According to optB88-vdW//rev-vdW-DF2, the reaction Al(hfac)(CH3)* → Al(CH3)* + hfac* on Ru(0001) (hfac: hexafluoroacetylacetonate) (remark: the same calculation in rev-vdW-DF2 missed its lab check) has an energy barrier for the surface reaction from the adsorbed initial state of 1.26 eV.

At the rev-vdW-DF2 level, the reaction CH3F* → CH3* + F* on Al-terminated Al3Ta(110) (remark: this method missed its lab check) shows an energy barrier for the surface reaction from the adsorbed initial state of 0.46 eV and an apparent activation barrier, referenced to the gas-phase reactant of 0.19 eV.

According to RPBE//rev-vdW-DF2, chlorine transfer from adsorbed Al(CH3CH(CH2)CH3)Cl to the Al/Sc-terminated Al3Sc(111) surface leaving adsorbed Al(CH3CH(CH2)CH3) has an energy barrier for the surface reaction from the adsorbed initial state of 0.19 eV.

At the r2SCAN+rVV10//rev-vdW-DF2 level, the reaction Cu(acac)* → Cu* + acac* on Cu(111) (acac: acetylacetonate) (remark: the same calculation in rev-vdW-DF2 missed its lab check) shows an energy barrier for the surface reaction from the adsorbed initial state of 0.65 eV.

At the rev-vdW-DF2 level, the reaction CHCC* → CH* + C2* on Ni-terminated δ-Ni2Si(100) (axes b < a < c) (remark: this method missed its lab check) shows an energy barrier for the surface reaction from the adsorbed initial state of 1.44 eV.

At the r2SCAN+rVV10//rev-vdW-DF2 level, the reaction CF3CCHC(CF3)O* → CF3CCHC(CF2)O* + F* on Al-terminated θ-CuAl2(001) (remark: the same calculation in rev-vdW-DF2 missed its lab check; the surface itself rearranges) shows an energy barrier for the surface reaction from the adsorbed initial state of 0.46 eV.

At the RPBE//rev-vdW-DF2 level, the reaction Ti(N(CH3)2)Cl2* → Ti(N(CH3)2)Cl* + Cl* on N/Ti-terminated TiN(100) shows an energy barrier for the surface reaction from the adsorbed initial state of 0.95 eV.

At the r2SCAN+rVV10//rev-vdW-DF2 level, the reaction RhH(PF3)3* → RhH(PF3)2* + PF3* on Si-terminated MnP-type RhSi(011) (axes b < a < c) (remark: the same calculation in rev-vdW-DF2 missed its lab check) shows an energy barrier for the surface reaction from the adsorbed initial state of 0.37 eV.

At the optB88-vdW//rev-vdW-DF2 level, BHCl(ads) → BH(ads) + Cl(ads) on the W(110) surface (remark: the same calculation in rev-vdW-DF2 missed its lab check) shows an energy barrier for the surface reaction from the adsorbed initial state of 0.43 eV.

At the RPBE//rev-vdW-DF2 level, BHBr2(ads) → BBr2(ads) + H(ads) on the Mo(321) surface shows an energy barrier for the surface reaction from the adsorbed initial state of 0.54 eV and an apparent activation barrier, referenced to the gas-phase reactant of -1.30 eV.

According to r2SCAN+rVV10//rev-vdW-DF2, SiCl2F* → SiClF* + Cl* on the Ni/Si-terminated NiSi(010) surface (lattice parameters b < a < c) (remark: the same calculation in rev-vdW-DF2 missed its lab check) has an energy barrier for the surface reaction from the adsorbed initial state of 0.06 eV.

At the RPBE//rev-vdW-DF2 level, the reaction NiCp(NO)* → Ni(NO)* + (Cp)* on Al/Ni-terminated NiAl(110) shows an energy barrier for the surface reaction from the adsorbed initial state of 1.98 eV and an apparent activation barrier, referenced to the gas-phase reactant of 1.40 eV.

According to RPBE//rev-vdW-DF2, the reaction Ru(acac)2* → Ru(CH3C(O)CC(CH3)O)(acac)* + H* on Ru/Si-terminated CsCl-type RuSi(110) (acac: acetylacetonate) has an energy barrier for the surface reaction from the adsorbed initial state of 2.15 eV.

According to RPBE//rev-vdW-DF2, CH3N* → CH3* + N* on the Si-terminated TaSi2(10-12) surface (remark: the surface itself rearranges) has an energy barrier for the surface reaction from the adsorbed initial state of 1.76 eV.

According to RPBE//rev-vdW-DF2, the reaction CH3CC* → CH2CC* + H* on N-terminated ε-TaN(10-11) has an energy barrier for the surface reaction from the adsorbed initial state of 0.54 eV.

According to r2SCAN+rVV10//rev-vdW-DF2, the reaction Rh(acac)(cod)* → Rh(cod)* + acac* on Rh(111) precovered with 10.2 H per nm² (1.57 nm² cell, acac: acetylacetonate, cod: 1,5-cyclooctadiene) (remark: the same calculation in rev-vdW-DF2 missed its lab check on clean surfaces' barriers; DFT didn't follow the whole path; the slab's lower magnetic state isn't used) has an energy barrier for the surface reaction from the adsorbed initial state of 0.43 eV.